Si(100)-(2×1), with one OH and one H on each dimer, and every OH on the same side of the row, reaction Si-H* + Ru(EtCp)2 → Si-Ru(EtCp)* + EtCpH (Ru(EtCp)2 = bis(ethylcyclopentadienyl)ruthenium) at a full inhibitor layer of (dimethylamino)trimethylsilane (bound by SiMe3(NMe2) + H* → SiC3H9* + C2H7N; 3.4 per nm²), less one molecule per cell,, 1.18 nm² cell, gas at 10 Pa
functional: transition-state theory on r2SCAN+rVV10
remark: not checked against measurements; with estimated vibrations
base-10 logarithm of the per-site net rate in s⁻¹ at 150 °C, assuming no competing reactions: -35.0
base-10 logarithm of the per-site net rate in s⁻¹ at 250 °C, assuming no competing reactions: -28.9
base-10 logarithm of the per-site net rate in s⁻¹ at 350 °C, assuming no competing reactions: -24.8

CsCl-type RuSc, structure optimized with r2SCAN
functional: HSE06 + Boltzmann transport with a constant relaxation time
remark: the same calculation in r2SCAN missed its lab check on Hall coefficients for a constant mean free path
normal Hall coefficient at 295 K (low field, negative for n-type conduction): 0.495 ×10⁻¹⁰ m³/C

one zinc atom incorporated on the titanium sublattice of Al3Ti at 4.0 Å below the aluminum-terminated (110) face
functional: r2SCAN+rVV10 on rescaled rev-vdW-DF2 geometries
remark: the same calculation in rev-vdW-DF2 missed its lab check on pure metals
Zn-for-Ti substitution energy vs. solid zinc and titanium: 1.95 eV

anatase TiO2 with 1 Al for Ti and 1 P for Ti in 8 formula units, lowest arrangement found, stress-free, space group P1
functional: r2SCAN+rVV10
remark: not checked against measurements
maximum deviation of oxygen from its ideal crystallographic position: 0.58 angstrom